| crystal | system | method | remark | core-level W 4f7/2 binding energy (from the Fermi level, calibrated to one measured line) [eV] | core-level W 4f7/2 binding-energy shift (relative to the substrate's own line) [eV] | initial-state part of the W 4f7/2 shift (relative to the substrate's own line) [eV] | final-state (screening) part of the W 4f7/2 shift (relative to the substrate's own line) [eV] |
|---|---|---|---|---|---|---|---|
| bare W(110) | surface W atom (bonded to 10 W, and to C and Co of the adsorbate; level with the adsorbate-free surface's top heavy atom) beside the adsorbed product of the step Co(C5H5)(CO)* → Co(C5H5)* + CO* (earlier: CoCp(CO)2 dissociates at its bond to CO), coverage 0.88 per nm² | r²SCAN ΔSCF on r²SCAN+rVV10 geometries | its lab check passed, but had no case like this; the product may have lower forms | 31.29 | -0.10 | 0.11 | -0.21 |